We ran r²SCAN on the As_{N}–B_{Ga} center in wurtzite GaN [P6_3mc] (net spin 0 μB at charge +2 and 1 μB at charge +1) (remark: one charge would lose its carrier to a band; from an extrapolated curve; such values missed their lab check) and found that its E_rel (q = +2, from the q = +1 geometry) is 0.33 eV and its Huang-Rhys parameter for charge state +2, from the relaxed geometry of charge state +1 is 8.5. When Ag_{Ge} in tetragonal GeO2 (net spin 2 μB at charge -1 and 1 μB at charge -2) is calculated with r²SCAN (remark: such values missed their lab check), the E_rel (q = -1, from the q = -2 geometry) is 0.82 eV, the Huang-Rhys parameter for charge state -1, from the relaxed geometry of charge state -2 is 12, the accepting-mode phonon energy ħΩ for charge state -1, along the -1/-2 configuration coordinate is 58 meV, the E_rel (q = -2, from the q = -1 geometry) is 0.77 eV, the Huang-Rhys parameter for charge state -2, from the relaxed geometry of charge state -1 is 12 and the accepting-mode phonon energy ħΩ for charge state -2, along the -1/-2 configuration coordinate is 56 meV.